{"formula": "CeNiPb", "sg": "F-43m", "xc": "DFT (r2SCAN)", "net magnetic moment [μB/atom]": 0.00}
{"formula": "Tc₄Os₄CN", "sg": "#156", "xc": "DFT (r2SCAN)", "net magnetic moment [μB/atom]": 0.00}
{"formula": "PtSi₂P₂", "sg": "#15", "xc": "DFT (r2SCAN)", "net magnetic moment [μB/atom]": 0.00}
{"formula": "Sc₂NiRu", "sg": "#225", "xc": "revTPSS", "net magnetic moment [μB/atom]": 0.00}